GGA-PBEsol predicts that orthorhombic SrHfO3 [Pnma] has a self-trapped electron level depth (ab initio polaron equations) of 0.00 eV, a largest single-atom displacement induced by the self-trapped electron of 0.000 Å, a stabilisation energy for electron self-trapping in the polaron-equation approach of 0.00 eV, an energy of the self-trapped hole level above the valence band edge, obtained by solving the polaron equations of 1.79 eV, a largest single-atom displacement induced by the self-trapped hole (STH) of 0.15 Å and an RMS localisation radius of the STH of 1.97 Å.